Calculated properties

bare Cu(100) surface, reaction Ru(tmm)(CO)3 → Ru(tmm)(CO)2* + CO* (Ru(tmm)(CO)3 = tricarbonyl(trimethylenemethane)ruthenium) at a full inhibitor layer of butanethiol (bound by BuSH → C4H9S* + ½ H2; 5.9 per nm²), less one molecule per cell,, 1.01 nm² cell, gas at 10 Pa by transition-state theory on rev-vdW-DF2//r²SCAN+rVV10 (remark: not checked against measurements; a product has no bond to the surface, and might desorb; the product can fall back, so it assumes a further step that takes 1 s; the reference layer relaxed to a lower form; with estimated vibrations) => log10(r_net / s⁻¹) per site at 150 °C, competing reactions neglected -30.6, log10(r_net / s⁻¹) per site at 250 °C, competing reactions neglected -27.3, log10(r_net / s⁻¹) per site at 350 °C, competing reactions neglected -24.9